DFT results

CaLaFeO4 (No. 20) was studied in r²SCAN+U, where its largest sphere-integrated spin magnetic moment equals 3.86 Bohr magnetons, its mean spin-splitting energy over the uppermost 1 eV of the occupied bands equals 0.022 eV, its average spin splitting in the lowest 1 eV of unoccupied states equals 0.010 eV and its ΔE (lowest non-altermagnetic order minus lowest altermagnetic order) equals 0.2 meV per magnetic atom.
Within r2SCAN, Cd2Os(CN)6 (No. 162) is found to have an elastic constant C11 of 83.6 GPa, an elastic constant C12 of 48.6 GPa, an elastic constant C13 of 58.2 GPa, an elastic constant C33 of 93.2 GPa, an elastic constant C44 of 35.2 GPa and an elastic constant C15 of -6.7 GPa.
Ag2ZnSbS4 (I-4) was studied in r2SCAN, where its theoretical E_gap equals 0.00 eV.
Within r2SCAN, Ti5Ga3 (No. 193) is found to have a resistivity × MFP, worst axis of 40.4 ×10⁻¹⁶ Ω m² and a spin polarisation of the current of -18 %.
Within r2SCAN, Ta2Ru3Sn2 (R3m) is found to have an elastic shear modulus of 101 GPa, an E of 262 GPa, a lateral contraction ratio ν of 0.30, a mass density of 12.3 g/cm^3, a bulk modulus of 215 GPa and a Ranganathan–Ostoja-Starzewski anisotropy index of 0.01.
Cs2Be2O3 (No. 14) was studied in r2SCAN, where its ΔE_hull equals 25 meV/atom, its E_coh equals 4.75 eV per atom and its mass density equals 3.83 g/cm^3.
Within r2SCAN, YMg2Pt3 (No. 123) is found to have an average volume per atom of 17.6 Å3/atom.
Recoil-free γ-ray resonance absorption by iridium-193 in LaNiIr (No. 12) was studied in r2SCAN, where its mean isomer shift δ with respect to metallic iridium equals 1.31 mm/s.
Within HSE06, ThSn2O6 (No. 12) is found to have a theoretical E_gap of 4.56 eV.
perovskite-type GdRh3B was studied in r2SCAN, where its average partial charge on gadolinium by Bader partitioning equals 1.60 e, its average partial charge on rhodium by Bader partitioning equals -0.51 e and its average partial charge on boron by Bader partitioning equals -0.08 e.
Within r2SCAN, La2AlSn (No. 38) is found to have a La-site μ_spin magnitude (incl. SOC) of 0.18 Bohr magnetons and a total ms (with SOC) of 1.03 μB per formula unit.
BaY(BO3)2 (No. 15) was studied in r2SCAN, where its Js equals 0.087 T and its spin polarisation P(EF) equals -99 %.